Calculated properties

- SrAl2HfO6 (space group R32), under 12 GPa: CHGNet 0.3.0 (machine-learned potential) volume 10 Å³/atom